Calculated properties

MoAu₄Ni₃ in I4/mmm, at 6 GPa / vdW-DF2 / density of states within about 0.2 eV of the Fermi level: 1.322 states/eV per atom / largest spin moment on one atom: 0.024 μB